Crystal, Case, Method, Remark, Result
"Cu (111), bare", "H2 adsorbed on a full inhibitor layer of thiophene (bound by thiophene → C4H3S* + ½ H2; 4.7 per nm²), lateral cell area: 1.48 nm²", r²SCAN+rVV10, this method missed its lab check on layers' densities and losses, "adsorption energy for molecular (undissociated) adsorption, negative if favourable -0.04 eV"
"Ru (0001), bare", "reaction HfCp2Me2 → C12H15Hf* + H* (by C-H scission; HfCp2Me2 = bis(cyclopentadienyl)dimethylhafnium) at a full inhibitor layer of aniline (bound by aniline → C6H6N* + ½ H2; 1.9 per nm²), at a gas pressure of 10 Pa, in a 1.57 nm² simulation cell", transition-state theory on rev-vdW-DF2//r²SCAN+rVV10, not checked against measurements; assumes that the H is carried off; with estimated vibrations, "log10 of the site-normalised net rate (s⁻¹) at 150 °C, parallel reactions not considered 2.1; log10 of the site-normalised net rate (s⁻¹) at 250 °C, parallel reactions not considered 1.0; log10 of the site-normalised net rate (s⁻¹) at 350 °C, parallel reactions not considered 0.3"
(101) face of α-cristobalite (SiO2) bearing 4.9 chlorine atoms per square nanometer, "methoxo(methyl)bis(methylcyclopentadienyl)hafnium adsorbed, lateral cell area: 1.63 nm²", transition-state theory on rev-vdW-DF2//r²SCAN+rVV10, not checked against measurements, log10 of the rate coefficient for molecular desorption in s⁻¹ at 150 °C 12.7
(0001) face of beta-Si3N4 carrying 6.0 silicon-hydrogen bonds and 6.0 NH groups per square nanometre, "reaction N-H* + RuCp2 → N-Ru(C5H5)* + CpH (RuCp2 = bis(cyclopentadienyl)ruthenium), at a gas pressure of 10 Pa, in a 1.50 nm² simulation cell", transition-state theory on r²SCAN+rVV10, this method missed its lab check on sticking probabilities; with estimated vibrations, "log10 of the pre-exponential factor for the reaction from the adsorbed state in s⁻¹ at 250 °C 12.6; common logarithm of the forward reaction rate coefficient (per second, from the adsorbed state) at 250 °C -16.2"
amorphous Ta2O5 with 4.7 OH·nm⁻² following the surface reaction O-H* + Mo(C6H6)2 → O-Mo(C6H6)(C6H6·H)*, "H2 adsorbed, at a gas pressure of 10 Pa, in a 1.27 nm² simulation cell", transition-state theory on HSE06-D3(BJ)//r²SCAN+rVV10, not checked against measurements; one patch of a glass that a learned potential made; the slab has a lower form, "log10 θ_mol,eq (fractional, non-reactive) at 250 °C -7.3"
a-HfO2 (6.7 OH/nm²), "reaction O-H* + HfCl4 → O-HfCl3* + HCl at a full inhibitor layer of p-toluidine (bound by toluidine + OH* → C7H8N* + H2O; 4.2 per nm²), lateral cell area: 1.19 nm²", HSE06-D3(BJ)//r²SCAN+rVV10, not checked against measurements; one patch of a glass that a learned potential made; other bonds change too, ΔE_rxn (separated reactants → adsorbed products) -0.02 eV; ΔE_rxn (separated reactants → separated products) 0.39 eV
Ru(C6H6)(chd)-exposed amorphous Al2O3 (7.2 OH·nm⁻²) carrying O-Ru(C6H6)(chd·H)* from reaction with O-H*, "reaction Ru(C6H6)(chd·H)* + H2 → RuH(C6H6)* + chd·H2, lateral cell area: 1.11 nm²", optB88-vdW//r²SCAN+rVV10, not checked against measurements; one patch of a glass that a learned potential made; the slab has a lower form, ΔE_rxn (separated reactants → adsorbed products) 0.44 eV; ΔE_rxn (separated reactants → separated products) 1.52 eV; gaseous product desorption energy 1.08 eV
bare Ta(110), "(dimethylamino)trimethylsilane adsorbed, 1.23 nm² cell", r²SCAN+rVV10, -, change in the cell's dipole moment on adsorption (positive if its positive end points outward) 0.96 e Å; adsorption-induced work function change -1.42 eV; ΔE_ZPE of adsorption 0.00 eV; harmonic adsorption entropy at 250 °C and 1 bar -196 J/(mol K)